2H-MoS2 (space group P63/mmc) with Ru replacing 4.17% of the Mo atoms (7.7×10²⁰ cm⁻³), bulk layered crystal, periodic array of neutral dopants, at the undoped r2SCAN+rVV10 lattice, site symmetry mm2
functional: r2SCAN+rVV10
remark: not checked against measurements; another form is close in energy, and other methods may prefer it
lattice strain along c if the cell were freed: -0.113 %
lattice strain perpendicular to c if the cell were freed: 0.087 %
linear lattice strain per dopant density: 0.27 Å³
calculated change in the band gap from the dopants' lattice strain alone: -0.008 eV